{"formula": "(11-20)-oriented YLaO₃ surface", "sg": "P3m1, No. 156", "case": "5.7 Å thick", "xc": "PBE0@PBE", "calculated minimum vertical band gap [eV]": 4.870}
{"formula": "AgAu₃", "sg": "C2/m, No. 12", "xc": "PW91", "remark": "doubtful: it includes the strain energy of another functional's geometry", "E_f [eV atom⁻¹]": 0.0}